DFT results

compound, symmetry, system, method, result
Mg-Hf-Pd compound MgHf3Pd4, "P4/mmm, #123", "neutral antisite Hf on the Pd sublattice (Hf_Pd), 32 atoms/cell", r2SCAN, average outward relaxation of the first-neighbor shell around the defect 0.017 angstrom; maximum host-atom displacement 0.162 angstrom
vanadium iron cobalt boride VFeCo4B8, "C2/m, #12", -, r2SCAN, calculated band gap Eg 0.00 eV